1. La5SnTe4 in I4/m: mBEEF density of states within about 0.2 eV of the Fermi level 0.607 states/eV per atom
2. Co4ZnAl5 in P4/mmm, (110) surface, 8.0 Å film: BEEF-vdW density of states within about 0.2 eV of the Fermi level 0.637 states/eV per atom
3. (110) tetragonal V2Ti2ZrN5 surface in I4/mmm, thickness t = 6.4 Å: r²SCAN (remark: doubtful) spin polarisation near the Fermi level -4.19 %
4. (110) cubic TiNaCs2F6 surface in Fm-3m, thickness t = 6.2 Å: HISS largest spin moment on one atom 0.770 μB
5. MgSnCoF6 in P312, (11-20) surface, 8.0 Å film: HISS ionization energy 7.61 eV
6. (001) monoclinic Zr2Sc2N3 surface in C2/m, thickness t = 10.9 Å: GGA-PBEsol density of states within about 0.2 eV of the Fermi level 0.590 states/eV per atom
7. cubic InMn4Hf in F-43m, neutral In vacancy, 24-atom supercell: GGA-PBEsol (remark: doubtful) net spin moment of the cell 0.512 μB
8. Pd3Au4Bi in I4/mmm, neutral Au vacancy, 32-atom cell, from the pure elements: MACE-MPA-0 (machine-learned potential) formation energy 0.75 eV
9. (101) tetragonal Ir2RuW3 surface in P4/mmm, thickness t = 10.7 Å: HSE density of states within about 0.2 eV of the Fermi level 0.631 states/eV per atom
10. (100) tetragonal AuPd8 surface in I4/mmm, thickness t = 16.5 Å: HSE calculated band gap 0.00 eV
11. (100) orthorhombic Zn2MgS2Se surface in Imm2, thickness t = 11.7 Å: DFT-LDA (remark: doubtful: it includes the strain energy of another functional's geometry) surface energy 0.56 J/m²
12. rhombohedral NbTa2VC4 in R3m: HSE calculated band gap 0.00 eV
13. (100) orthorhombic PdTa3 surface in Cmmm, thickness t = 3.4 Å: r²SCAN work function 4.32 eV
14. (11-20) trigonal SnLiRbF6 surface in P312, thickness t = 10.8 Å: HSE12 electron affinity 3.48 eV
15. (100) orthorhombic HgCd2Mg2Te5 surface in Imm2, thickness t = 4.6 Å: MS0 electron affinity 3.29 eV
16. cubic HfS2 in Fd-3m, neutral interstitial O atom, 24-atom supercell: r²SCAN largest shift of a host atom 0.815 Å